cubic CdRuBa$_{2}$O$_{6}$ (Fm$\bar{3}$m) was studied in MACE-MPA-0 (machine-learned potential), where its speed of sound (longitudinal, polycrystalline) equals 5.124 km s⁻¹, its S-wave velocity of the polycrystalline material equals 2.649 km s⁻¹ and its Debye temperature from elastic constants equals 358.0 K.
Within r2SCAN meta-GGA, monoclinic CrCuBaF$_{6}$ (C2) is found to have a crystal density of 4.269 g/cm^3, a mean NN distance of 2.021 angstrom, a unit-cell parameter a of 5.625 angstrom, a lattice constant b of 9.471 angstrom, a c-axis length of 5.359 angstrom and a conventional unit-cell parameter β of 91.52 degrees.